First-principles data

## CdAl₄As₃PSe in R3m
r2SCAN results
average volume per atom: 23 Å3/atom

## KPt₂Se₃ in P3̄m1
r2SCAN results
net spin moment: 0.0 μB per atom

## Y₂IrO₆ in P2₁/c
r2SCAN+rVV10 results
net spin moment: 0.0 μB per atom

## Y₈Al₇SbO₂₄ in P1̄, spin-restricted
r2SCAN0 results
average volume per atom: 11 Å3/atom

## La2MgGeO6 in P21/c
HSE06 results
net spin moment: 0.0 μB per atom

## HfNb₄C₄(310) in I4/m
r2SCAN results
work function: 3.7 eV

## Sc₈As₄S₃(010) in C2/m
r2SCAN results
E_surf: 0.7 J/m²

## HoZrPt6 in Fm-3m
r2SCAN results
average volume per atom: 17 Å3/atom